Formula & Space group & Case & Functional & Remark & Result \\
\hline
Cu2HgGeTeS2Se & Cm & - & TPSS & doubtful: the gap is so narrow that the bands may be crossed or inverted & calculated electronic band gap 0.08 eV \\
Pb2MgN6C6O6 & R-3 & on the lattice of Ba2MgN6C6O6 & MACE-MPA-0 (machine-learned potential) & without LO-TO splitting & ω_max(Γ) 1460 cm⁻¹ \\
YZrZnCd & No. 139 & - & PBEsol & without LO-TO splitting & ω_max(Γ) 193 cm⁻¹ \\
Zr3Ir6FeCo2 & C2/m & - & r2SCAN & not the ground state; doubtful: it relaxed to a cell whose proportions differ from the given one's by over 8% & ΔHf -0.57 eV per atom \\